(10-10) Nb2CN surface (R-3m, No. 166), 4.5 Å thick layer / DFT-LDA / surface energy 3.26 J m⁻²
(11-20) Ge4Si3C surface (P3m1, No. 156), 5.6 Å thick layer / r²SCAN / average distance from each atom to its closest neighbor 2.223 Å / slab thickness between the outermost nuclei 4.654 Å / minimum interatomic distance 1.585 Å
(100) Fe3PtNi2 surface (Cmmm, No. 65), 5.5 Å thick layer / DFT-LDA / DOS within ~0.2 eV of E_F 1.071 states/eV per atom / spin polarisation near the Fermi level -62.59 % / maximum site-projected spin moment 3.159 μB
(11-20) CuPt-ordered GaAlAs2 surface (R3m, No. 160), 4.0 Å thick layer / HSE06@PBE / calculated bandgap 2.38 eV
(110) zinc-blende GaP surface (F-43m, No. 216), 3.9 Å thick layer / GGA-PBE / surface energy 0.57 J m⁻²; vs measured: surface energy = 1.9 J/m² (zinc-blende, (110) face)
TlGaSSe, neutral Tl-on-Ga antisite in a sheet, 36-atom cell, from the pure elements / GGA-PBE (remark: doubtful) / formation energy 0.15 eV
Al2B2P3N (P3m1, No. 156) / PET-OMat-S (machine-learned potential) / atomic volume 13.6 Å^3/atom
BaSr3F4I4 (I4mm, No. 107) / GGA-PBE / electron effective mass 0.35 mₑ